Calculated properties

the gas-phase dissociative electron attachment e⁻ + Cr(C6H6)(CO)2 → Cr(C6H6)(CO)⁻ + CO | r2SCAN-D4//ωB97X-D3(BJ) (remark: not checked against measurements; a ground state's spin is unsure) | Eth (thermochemical, 0 K) 1.56 eV
HfO2 (Pca21), Sc on Hf's site next to interstitial H, charge -1, spin 1/2, about C1 symmetry, nucleus: O with 4 Hf at 2.11 to 2.27 Å, 2.7 Å from the atom with the most spin | r2SCAN on HSE06 geometries (remark: this charge is never the stable one; the electron may be partly the host's own; in a test radical the isotropic part was over 25% off the all-electron value) | ¹⁷O isotropic hyperfine coupling constant -27.3 MHz | electron–nuclear dipolar coupling constant T for ¹⁷O (A∥ = A_iso + 2T) -8.26 MHz
hydrogenated amorphous carbon (a-C:H) with 36% H (modelled as C96H54), reaction C-C + HBr → C-Br + H-C of one molecule with one C-C bond, at the bond with the lowest transition state found | PBE0-D3(BJ) on r2SCAN+rVV10 geometries (remark: barely checked against measurements; the glass is a bond-switching model; probably about 0.2 eV too low, to judge by coupled cluster on molecules; the molecule may have easier ways to react) | E_act with respect to the molecule's most favorable state next to the bond 0.87 eV
amorphous In-Ga oxide (In:Ga = 1:5), O atom (bonded to 1 In and 2 Ga at 1.91 to 2.16 Å), defect-free, quenched sample 8 | HSE06 on r2SCAN geometries (remark: such values missed their lab check; a learned potential made the glass) | ¹⁷O QCC (C_Q) 5.49 MHz
C vacancy near the SiO2/4H-SiC(1-100) interface, 1.2 Å into the 4H-SiC from interface 2, at a site bonded to 4 Si | DFT-r2SCAN (remark: one site in one model; shallow levels aren't counted; the carrier is trapped on other atoms nearby; involves a charge that breaks a bond of the interface's own) | stable charge state q at EF = EV (4H-SiC) 2 e | lowest-formation-energy charge state at the 4H-SiC conduction band minimum -2 e
OH-terminated amorphous SiO2 (4.1 OH nm⁻²), band of the Si-O stretch of OH bonded to Si (mixed with the bend of OH bonded to Si; motion of the slab's own bonds; the higher in wavenumber of 2 such; one mode per cell) at the reacting site after the step O-H* + SiCl4 → O-SiCl3* + HCl, 1.5 nm² cell | r2SCAN+rVV10 (remark: one small patch, and a learned potential made the glass; the product may have lower forms; less sure, as it couples to atoms that were held) | share of the assigned vibration in the band 45 %
SiH3N(CH3)2* → SiH2N(CH3)2* + H* on Si-terminated CoSi2(111) with 3.4 EtCp nm⁻² preadsorbed, 1.49 nm² cell | optB88-vdW//rev-vdW-DF2 (remark: the same calculation in rev-vdW-DF2 missed its lab check on clean surfaces' barriers; the layer has a lower arrangement that the search missed; the barrier may be too high, as the path starts above the reactants' lowest state; the clean surface was searched harder than the layer; it binds differently on the clean surface; the clean surface's cell may differ in width; the clean surface's value is doubtful) | transition-state energy relative to that on the clean surface, both referenced to the gas phase 1.84 eV
atomic hydrogen on the Ni-terminated (100) surface of δ-Ni2Si (lattice axes b < a < c), precovered with 6.7 I atoms per nm², 1.05 nm² cell | rev-vdW-DF2 | shortest H–Ni bond length between adsorbate and surface 1.58 angstrom
cubic BN, point defect Au_B | r2SCAN with HSE06 band edges | lower end of the stable charge-state range -2 e
scandium-doped HfO2 in the polar Pca2_1 phase, Sc on 12.5% of cation sites with compensating V_O on 3.12% of O sites, clamped to the polar phase's (001) plane at -2% biaxial strain, in its own lowest orientation, one quasi-random Hf28Sc4O62 cell | r2SCAN+rVV10 | cell volume divided by the number of cation sites 32.89 Å^3 | mean of the two in-plane normal stresses (positive in tension) -2.1 GPa
substitutional S on an Si site at the coincidence interface between tetragonal MoSi2(110) and TiN(001), one solute atom per 1.06 nm², matched at 6:12 surface cells, rotated by 1.7°, TiN strained by 2.7% and -3.8% | DFT-PBEsol (remark: not checked against measurements; an idealized interface, with no sites tried inside the TiN) | E_seg at the most stable segregation site, relative to a substitutional site in bulk MoSi2 (negative if bound) -1.38 eV
GaN(10-10), clean surface, band of the antisymmetric Ga-N stretch of N bonded to three Ga and Hf (mixed with the symmetric Hf-N stretch of N bonded to three Ga and Hf; the highest in wavenumber of 3 such; one mode per cell) at the reacting site after the step Hf(NMe2)4 → Hf(NMe2)3* + NMe2*, 1.0 nm² cell | rev-vdW-DF2 (remark: the product may have lower forms) | vibrational frequency in the harmonic approximation 721 cm^-1
isolated slab of 10 cation layers cut parallel to the (010) plane of β-Ga2O3 (space group C2/m), indexed on a 12.2 × 3.0 × 5.8 Å cell, with 3 × (O added as a peroxide) on each face per 69 Å² cell | r2SCAN on r2SCAN+rVV10 geometries (remark: not checked against measurements) | surface energy per unit area (mean of both faces, relative to the crystal and free O2 at 0 K) 1.91 J/m² | ΔEf with respect to the bulk β (C2/m) phase and free O2 at 0 K 411.9 meV per cation | energy of the peroxide-bearing film minus that of the bare film and the O2 consumed, per added O 0.549 eV | magnitude of the vacuum-level step across the film 0.00 eV
adsorbate-free W(110) surface, ordered monolayer of the alcohol C10H5F17O (R-OH → RO* + ½ H2, R = 1H,1H,2H,2H-perfluorodecyl), 2.83 molecules per nm², 1 per cell | optB88-vdW on rev-vdW-DF2 geometries (remark: not checked against measurements; noisy by about 0.05 eV) | work function of the unfunctionalized surface 5.08 eV
H-passivated Si(100)-2×1 (one H on every dimer atom) after an uptake of 3.4 HCl/nm², recoil ejection of H from the surface, kick along the outward normal to the H atom, which has 1 H-Si bond to the surface and lies 2.10 Å below the highest atom, 1.18 nm² cell at 0 K | r2SCAN molecular dynamics (remark: this method missed its lab check on differences between elements' cohesive energies) | critical recoil energy 3.61 eV | threshold recoil energy divided by the unrelaxed removal energy 1.03
amorphous indium gallium zinc oxide with an atomic ratio of In:Ga:Zn = 5:1:3, In atom (bonded to 5 O; 3.33 Å from the defect) at an O vacancy holding one H (charge +1; as H on metal; the missing O was bonded to 2 In and 2 Zn; nearest metals In at 1.9 Å, Zn at 2.0 Å, Zn at 2.4 Å, In at 2.6 Å and Ga at 3.5 Å) | DFT-r2SCAN (remark: not checked against measurements; a learned potential made the glass; without the cell's charged background, about 0.2 eV higher per unit of positive charge; with the core hole its sign may differ) | In 1s binding energy shift in the initial-state approximation, relative to the In mean in the pristine film 0.21 eV | initial-state contribution to the In 1s binding energy shift, referenced to the same atom with no defect present 0.14 eV